First-principles data

1. Mn2SeTe [P3m1]: HISS (remark: not the ground state) K_0 47 GPa
2. NiWAs₂ [P6₃/mmc], in the NiWP₂ lattice: r²SCAN K_0 305 GPa